{"compound": "α-Al2O3", "space_group": "R-3c, No. 167", "system": "C dopant on an O site paired with a Ca dopant on an Al site, charge -1, spin 1, about C1 symmetry, nucleus: C with 3 Al at 1.91 to 2.08 Å and 1 Ca at 2.34 Å, part of the defect and with the most spin", "method": "PBEsol on HSE06 geometries", "isotropic ¹³C hyperfine coupling a [MHz]": 30.9, "axial ¹³C hyperfine coupling b (A∥ = a + 2b) [MHz]": -33.3, "net spin on the atom (in its Voronoi cell) [electrons]": 1.421}
{"compound": "hafnium oxide HfO2", "space_group": "Pca2_1, No. 29", "system": "Si dopant on a Hf site paired with a Ti dopant on a Hf site, in its lowest form at each charge", "method": "DD-r2SCAN", "remark": "not checked against measurements", "transition level above valence band (0/-1) [eV]": 4.22, "pressure coefficient of the transition level's height above the valence band (0/-1) [meV/GPa]": 5, "pressure coefficient of the transition level's depth below the conduction band (0/-1) [meV/GPa]": 6}